PET-MAD-S 1.6 (machine-learned potential) predicts that V4ZnSnC2 in P-6m2, hexagonal (remark: without LO-TO splitting) has a highest zone-center phonon frequency of 665 cm-1.
optPBE-vdW predicts that Rb3LuCl6 in R-3, rhombohedral (remark: without LO-TO splitting) has a highest zone-center phonon frequency of 270 cm-1.
r2SCAN gives FeCo2AlC in P4/mmm, tetragonal (biaxial ε∥ = +1%, (100) plane) (remark: without LO-TO splitting) a highest zone-center phonon frequency of 674 cm-1.
r2SCAN gives SnWO5 in Amm2 (remark: without LO-TO splitting) a highest zone-center phonon frequency of 914 cm-1.